Calculations on the (100) surface of LaZnAl (Imm2) (6.9 Å film) with DFT-PBEsol yield a specific surface energy of 1.20 J/m².

Calculations on ScMnGe (0 0 1) (P4/nmm) (13.4-Å-thick slab) with DFT-HSE06 (remark: doubtful: it includes the strain energy of another functional's geometry) yield a specific surface energy of 1.12 J/m².

With DFT-r2SCAN, we obtain for Ta2VRu5 (1 0 0) (Pbam) (8.0-Å-thick slab) a specific surface energy of 3.14 J/m².

Calculations on RbCo3O6 (0 1 0) (C2/m) (16.8-Å-thick slab) with DFT-r2SCAN yield a specific surface energy of 1.10 J/m².

Calculations on LaYGa2 (1 1 0) (P4/mmm) (5.1-Å-thick slab) with optB88-vdW (remark: doubtful: it includes the strain energy of another functional's geometry) yield a specific surface energy of 1.03 J/m².

Calculations on Y2HfO5 (0 0 1) (Cmcm) (10.8-Å-thick slab) with vdW-DF-C09 (remark: doubtful: it includes the strain energy of another functional's geometry) yield a specific surface energy of 1.57 J/m².

Calculations on V2Mn3Al (1 1 0) (P4/mmm) (8.1-Å-thick slab) with r2SCAN+rVV10 (remark: doubtful: it includes the strain energy of another functional's geometry) yield a specific surface energy of 2.26 J/m².

With DFT-PBEsol, we obtain for antifluorite lithium sulfide (1 1 0) (16.0-Å-thick slab) a specific surface energy of 0.57 J/m².

With DFT-r2SCAN, we obtain for AgCuAl2Se4 (1 0 0) (I-42m) (11.2-Å-thick slab) a specific surface energy of 0.97 J/m².

Calculations on the (110) surface of Zr3ZnIn2 (P4/mmm) (6.5 Å film) with MACE-MPA-0 (machine-learned potential) yield a specific surface energy of 1.34 J/m².

With DFT-PBEsol, we obtain for the (100) surface of In2AsSb (P4/nmm) (11.3 Å film) a specific surface energy of 0.40 J/m².

Calculations on the (110) surface of FePdNi4 (C2/m) (9.6 Å film) with CHGNet 0.3.0 (machine-learned potential) yield a specific surface energy of 1.57 J/m².

Calculations on Ag2CuAl4 (1 1 0) (Imm2) (11.3-Å-thick slab) with BEEF-vdW (remark: doubtful: it includes the strain energy of another functional's geometry) yield a specific surface energy of 0.70 J/m².

Calculations on Ba3Sr (1 0 0) (C2/m) (12.2-Å-thick slab) with vdW-DF (remark: doubtful: it includes the strain energy of another functional's geometry) yield a specific surface energy of 0.49 J/m².

With r2SCAN+D4+SOC, we obtain for In5N4P (11-20) (R3m) (5.4-Å-thick slab) a specific surface energy of 1.25 J/m².

Calculations on Mn3Ge (10-11) (P6_3/mmc) (9.0-Å-thick slab) with DFT-r2SCAN (remark: doubtful) yield a specific surface energy of 1.43 J/m².

With DFT-PBEsol, we obtain for the (11-20) surface of TiS (P63/mmc) (8.0 Å film) a specific surface energy of 1.49 J/m².

With DFT-PBEsol, we obtain for In3NSb2 (1 0 0) (I-4m2) (6.3-Å-thick slab) a specific surface energy of 0.43 J/m².

With HISS, we obtain for the (110) surface of WRu3CoSi5 (P4mm) (4.1 Å film) (remark: doubtful: it includes the strain energy of another functional's geometry) a specific surface energy of 1.73 J/m².

With DFT-HSE06, we obtain for the (100) surface of W5Ag3 (Immm) (8.3 Å film) (remark: doubtful: it includes the strain energy of another functional's geometry) a specific surface energy of 2.59 J/m².

Calculations on the (0 0 1) face of europium(II) hydride (EuH2) (Pnma) (6.9-Å-thick slab) with BEEF-vdW (remark: doubtful: it includes the strain energy of another functional's geometry) yield a specific surface energy of 0.75 J/m².

With DFT-PBEsol, we obtain for TiCrIrZn (1 1 0) (F-43m) (8.5-Å-thick slab) a specific surface energy of 2.41 J/m².

With optB88-vdW, we obtain for Y2Rh3Si (10-10) (P6_3/mmc) (4.7-Å-thick slab) (remark: doubtful: it includes the strain energy of another functional's geometry) a specific surface energy of 1.82 J/m².

With DFT-PBEsol, we obtain for VMo2CrN4 (11-20) (P-6m2) (4.1-Å-thick slab) a specific surface energy of 2.91 J/m².